Calculated properties

Calculations on Ti-doped polar orthorhombic ZrO2 (Pca2₁) with Ti on 6.25% of cation sites ((111) film at 0% biaxial strain, one quasi-random Zr30Ti2O64 cell, uniform polarization reversal with the polar and spacer layers swapping roles) with LDA (remark: not checked against measurements) yield a switching barrier of 38.3 meV per formula unit, an energy of the reversed state relative to the start, with the dopants left in place of 0.0 meV per formula unit and a spontaneous polarization (half the charge switched along c) of 56.9 μC/cm².

With transition-state theory on HSE06-D3(BJ)//r2SCAN+rVV10, we obtain for bis(cyclopentadienyl)dimethylhafnium adsorbed on a full inhibitor layer of (dimethylamino)trimethylsilane (bound by SiMe3(NMe2) + H* → SiC3H9* + C2H7N; 2.5 per nm²) on amorphous HfO2 surface with an OH density of 6.7 nm⁻² (1.19 nm² cell) (remark: not checked against measurements; one patch of a glass that a learned potential made; with estimated vibrations) a Arrhenius activation energy of molecular desorption (250 °C) of 0.76 eV, a log10 of the rate constant of molecular desorption in s⁻¹ (150 °C) of 8.8, a log10 of the rate constant of molecular desorption in s⁻¹ (250 °C) of 10.5 and a log10 of the rate constant of molecular desorption in s⁻¹ (350 °C) of 11.7.

Calculations on SiI2CH2CHCH2(ads) → SiICH2CHCH2(ads) + I(ads) on Si-terminated IrSi(011) (axes b < a < c) with rev-vdW-DF2 (remark: this method missed its lab check; the saddle has no imaginary mode on a rigid slab) yield an activation barrier from the adsorbed reactant of 0.09 eV.

With r2SCAN+rVV10, we obtain for wurtzite ZnO containing 66.7 at.% magnesium relative to total cations ((0001) film at +2% biaxial strain, one quasi-random Mg32Zn16O48 cell) (remark: the same calculation in HSE06 missed its lab check) a calculated band gap (counting any defect levels) of 2.85 eV.